Calculated properties

double perovskite LiBa$_{2}$ReO$_{6}$ (Fm$\bar{3}$m, No. 225)
functional: r2SCAN
bulk modulus K: 94 GPa